## Al–Br scission (Al(N(CH3)2)Br2* → Al(N(CH3)2)Br* + Br*) on the Al termination of γ-TiAl(110)
harmonic transition-state theory on r2SCAN+rVV10//rev-vdW-DF2 results
remark: the same calculation in rev-vdW-DF2 missed its lab check on barriers; the slab's lower magnetic state isn't used
base-10 logarithm of the forward reaction rate constant in s⁻¹ at 200 °C: 10.5
base-10 logarithm of the forward reaction rate constant in s⁻¹ at 300 °C: 10.8
base-10 logarithm of the forward reaction rate constant in s⁻¹ at 400 °C: 11.1
log10 of the reverse rate constant in s⁻¹ at 300 °C, per site at unit coverages: 11.5
log10 of the reactive sticking coefficient at 300 °C: 0.0